Computed values

In3Al2N2P3 (R3m), (11-20) surface, 3.8 Å film by rMS-RPBEl -> ionization energy 5.49 eV
Hf2TiSe6, sheet by HSE06 -> ionization energy 5.96 eV
SrRhO6At (P312), (11-20)-oriented surface, 5.4 Å film by PBEsol -> ionization energy 5.16 eV
GdNiO3 (Pnma), (100) surface, 5.5 Å film by PBEsol -> ionization energy 5.59 eV
Rb4KH5 (R-3m), (11-20)-oriented surface, 8.3 Å film by PBEsol -> ionization energy 3.20 eV
Sr2NbN3 (C2/c), (001)-oriented surface, 18.7 Å film by sX-LDA -> ionization energy 4.66 eV
Hg3ZnS4 (Cm), (010)-oriented surface, 8.1 Å film by HSE06 -> ionization energy 6.26 eV
radium oxide (Fm-3m), (110)-oriented surface, 22.1 Å film by TPSS -> ionization energy 2.40 eV
Cu2ZnCl4 (I-42m), (101)-oriented surface, 4.7 Å film by PBEsol -> ionization energy 5.66 eV
Ga2SeS (R3m), 2D sheet, 3 layers by HSE06@PBE (remark: doubtful) -> ionization energy 6.31 eV
Al2B2N3As (Cm), (010)-oriented surface, 6.6 Å film by BLYP -> ionization energy 4.21 eV
barium molybdate (P2_1/m), (001)-oriented surface, 14.9 Å film by HLE17 -> ionization energy 7.17 eV
In4GaP2As3 (C2), (100)-oriented surface, 9.3 Å film by HISS -> ionization energy 5.00 eV
In4Se3S (Pm), 2D sheet, 1 layer by r²SCAN+rVV10 (remark: doubtful) -> ionization energy 6.33 eV
ZnAlNO (Pca2_1), (100)-oriented surface, 5.5 Å film by HSE06 -> ionization energy 6.03 eV
arsenic trioxide, Ge_As (site 2 of 2) in a sheet, 1 in 8 by PBEsol (remark: doubtful) -> ionization energy 5.73 eV
Sr5CaO6 (C2/m), (010)-oriented surface, 5.4 Å film by PBEsol -> ionization energy 2.77 eV
BaSnNb2O8 (C2/m), (100)-oriented surface, 4.5 Å film by r2SCAN -> ionization energy 6.14 eV
Cd2SnGeAs4 (I-4), (100) surface, 6.0 Å film by HSE06 -> ionization energy 4.94 eV
CdZnS2, (110) film, about 10 Å thick ({21-30} on the underlying hexagonal axes), with Te for the outermost S by HSE06 -> ionization energy 6.01 eV
wolframite-type gallium tantalate, (001)-oriented surface, 9.9 Å film by PBEsol -> ionization energy 6.97 eV
NiO2, sheet by HISS -> ionization energy 10.58 eV
Ga3PAs2 (C222_1), (110)-oriented surface, 10.6 Å film by HISS+SOC -> ionization energy 5.50 eV
KScTi2O6 (C2/c), (001)-oriented surface, 8.8 Å film by EV93 -> ionization energy 5.33 eV
Cd2Zn3S5 (Cm), (010)-oriented surface, 7.8 Å film by PBEsol -> ionization energy 6.03 eV
Pb5SnSe6 (Amm2), 2D sheet, 1 layer by r²SCAN+rVV10 (remark: doubtful) -> ionization energy 4.41 eV
PtSSe (P-3m1), 2D sheet, 2 layers by BEEF-vdW (remark: doubtful) -> ionization energy 6.70 eV
Ga2Al2BAs5 (R3m), (11-20) surface, 3.9 Å film by r²SCAN+rVV10 -> ionization energy 5.63 eV
CsRbTlSb (Imm2), (100)-oriented surface, 4.6 Å film by HISS -> ionization energy 2.27 eV
In4GaAs3Sb2 (Cm), (010)-oriented surface, 6.6 Å film by r2SCAN -> ionization energy 4.99 eV
InAl2N3 (Cc), (010)-oriented surface, 4.9 Å film by r²SCAN+D3(BJ) -> ionization energy 4.86 eV
Zr2TiSe6 (P-31m), sheet, 1 layer by vdW-DF3-opt2 -> ionization energy 5.54 eV